Simulation summary

formula  space group  method  result
UPbLi2Cl8  #2  r2SCAN+U  electron mass 6° off the c-axis 21 m_0
AlNi9La2  #65  r2SCAN  magnetic moment per atom 0.13 Bohr magnetons per atom
MnCaKCl6  #15  r2SCAN+U+rVV10 shifted to the HSE06 gap  long-wavelength limit of the optical refractive index n∞ 1.75; clamped-ion dielectric permittivity ε(∞) 3.05; refractive index at 589 nm 1.81; Δn (long-wavelength limit) 0.161; optical anisotropy Δn (589 nm) 0.270; direct absorption edge (α = 1 μm⁻¹) 1.89 eV
Al5Ir6Ti  #71  r2SCAN  stiffness coefficient c11 418 GPa; stiffness coefficient c12 195 GPa; stiffness coefficient c13 155 GPa; stiffness coefficient c22 319 GPa; stiffness coefficient c23 198 GPa; stiffness coefficient c33 415 GPa
Pd5YP2  #71  r2SCAN  ⟨V_Bader⟩(Y) 15.4 Å^3; ⟨V_Bader⟩(Pd) 16.9 Å^3; ⟨V_Bader⟩(P) 14.9 Å^3
Ni2HfLaSi2  #164  r2SCAN  absorption cross section per particle volume (C_abs/V) for a small sphere immersed in water, 400 to 700 nm 14 μm²/μm³; absorption cross section per particle volume (C_abs/V) for a small sphere immersed in water, 700 to 1350 nm 6.8 μm²/μm³
Sc6Sb3As2Te  #12  r2SCAN  As-site Vzz -1.06 ×10²¹ V/m²; EFG asymmetry parameter η at the As site 0.44; modulus of the arsenic nuclear quadrupole coupling e²Qq/h 7.98 MHz; highest zero-field quadrupole resonance frequency of the As nuclei 4.11 MHz; Te-site Vzz 2.18 ×10²¹ V/m²; EFG asymmetry parameter η at the Te site 0.69
Zr6Rb4CCl18  #12  r2SCAN+rVV10  CBM effective mass 14.00 m_0
Sn3IrRh4Sr2  #115  r2SCAN  stiffness coefficient c11 154 GPa; stiffness coefficient c12 74.5 GPa; stiffness coefficient c13 93.6 GPa; stiffness coefficient c33 160 GPa; stiffness coefficient c44 36.9 GPa; stiffness coefficient c66 36.9 GPa
CaPdSi  Imm2  r2SCAN  stiffness coefficient c11 162 GPa; stiffness coefficient c12 51.1 GPa; stiffness coefficient c13 83.6 GPa; stiffness coefficient c22 144 GPa; stiffness coefficient c23 54.8 GPa; stiffness coefficient c33 135 GPa
Hf3Pd2Al4  C2/m  r2SCAN  interband imaginary permittivity ε″ at 0.5 eV 73; interband imaginary permittivity ε″ at 0.75 eV 49; interband imaginary permittivity ε″ at 1 eV 30; interband imaginary permittivity ε″ at 1.25 eV 21; interband imaginary permittivity ε″ at 1.5 eV 19; interband imaginary permittivity ε″ at 2 eV 18
Zr3PdPtAuZn3  P-6  r2SCAN  stiffness coefficient c11 219 GPa; stiffness coefficient c12 110 GPa; stiffness coefficient c13 128 GPa; stiffness coefficient c33 146 GPa; stiffness coefficient c44 66.1 GPa
Pd5Te2  #15  r2SCAN  total DOS at the Fermi energy calculated with SOC 0.54 per eV per atom
Hf  #194  r2SCAN  L* (CIELAB colour) 75; a* value 5; CIELAB yellow-blue coordinate b* 1; C*ab 5
Ga2FeMg6  #189  r2SCAN  3d-projected local density of states at the Fermi level per eV per iron atom 0.87; 4s-projected local density of states at the Fermi level per eV per gallium atom 0.046; 4p-projected local density of states at the Fermi level per eV per gallium atom 0.57
InIrNb  #189  r2SCAN  E_f -0.36 eV/atom